Simulation summary

r²SCAN run on Nb₃P [P4₂/n], non-spin-polarized finished: density ρ = 7.82 g/cm3, cohesive energy (E_coh) = 6.40 eV atom⁻¹, total density of states (TDOS) at EF = 0.632 per eV per atom [experimental value: Nb3P (P42/n): density = 7.875 g/cm³ (X-ray)]